DFT results

Q: What does r2SCAN with HSE06 band edges give for RhAs on top of AlN (000-1) (remark: this method failed its lab check)?
A: The ΦBn is 3.37 eV and the ΦBp is 2.23 eV.

Q: What does r2SCAN+rVV10 with HSE06 band edges give for hexagonal ScB2 (11-20)/monoclinic AlGa3N4 (010) [wurtzite (11-20)] (remark: this method failed a lab check: a barrier's change between two metals on one substrate)?
A: The ΦBn is 0.81 eV and the ΦBp is 2.92 eV.